We ran HSE06 with spin-orbit coupling on Ga2 O3 (space group Pnma) and found that its calculated Eg is 4.26 eV. In the lab, Ga2 O3 (monoclinic, C2/m) shows a band gap of 4.9 eV.